DFT results

r2SCAN+rVV10 predicts that a vacuum-separated ZrO2 (111) slab containing 5 cation planes and constructed from the non-centrosymmetric orthorhombic structure (space group Pca2_1) (polar axis [001], adsorbed species: NH2⁻ (positive face) and H⁺ (negative face), 1 each per 46 Å²) (remark: not checked against measurements) has an in-plane surface stress τ in the direction of the 7.17 Å cell vector (positive in tension) of 5.07 N/m, a surface stress perpendicular to the 7.17 Å cell edge (tensile positive) of 2.45 N/m and an abs. shear surface stress (along the 7.17 Å cell axis) of 0.07 N/m.